Calculated properties

SevenNet-l3i5 (machine-learned potential) predicts that Co2Cu2AlGaAs2 in Pm (1 + 1 superlattice) (remark: doubtful: it relaxed to a cell whose proportions differ from the given one's by over 8%) has a bulk modulus of 117 GPa. PET-MAD-S 1.6 (machine-learned potential) predicts that Pb2Sn2S2TeSe in Pm (1 + 1 superlattice) has a bulk modulus of 22 GPa. EAM (force field) gives Co2PdPtNi2 in P3m1 (1 + 1 superlattice) a bulk modulus of 174 GPa. PET-OMat-S (machine-learned potential) predicts that MgVP2 in P6_3/mmc has a bulk modulus of 97 GPa.